DFT results

intermetallic Lu₂Fe₉Ga (P6̄m2), (202̄1) slab
functional: r²SCAN
surface formation energy: 1.99 J m-2

intermetallic Mo₃Mn (P4/nmm), (001) slab
functional: r²SCAN
surface formation energy: 1.64 J m-2

intermetallic In₅SnBi₃ (P4̄3m), (100) slab
functional: r²SCAN+rVV10
surface formation energy: 0.50 J m-2

intermetallic Mn₂NbSn (Fm3̄m), (210) slab
functional: r²SCAN+rVV10
surface formation energy: 1.78 J m-2